First-principles data

Within r2SCAN+rVV10 shifted to the HSE06 gap, monoclinic C$_3$H$_9$N$_9$O [#4] is found to have a n at 589 nm along the indicatrix axis 17° from the crystallographic c axis of 1.66, a real part of the refractive index for E ∥ b at 589 nm of 1.69 and a refractive index for 589 nm light polarised at an angle of 28° to the a-axis of 1.84. Within DFT-r2SCAN, Na3Sm3HfS8 [R-3m] (remark: 4f levels left out) is found to have a formation energy relative to the convex hull of 9 meV/atom, a ρ$_{calc}$ of 4.31 g cm⁻³ and an energy of formation including the spin-orbit interaction of -2.041 eV per atom. Within DFT-r2SCAN, monoclinic Fr$_2$RaNb$_2$O$_7$ [#12] is found to have a formation enthalpy of -2.75 eV per atom. hexagonal Sc$_6$CoSb$_2$ [#189] was studied in DFT-r2SCAN, where its normalized volume derivative of the magnetic moment, (V/M)(dM/dV) equals 0.67 and its bulk modulus equals 77.7 GPa.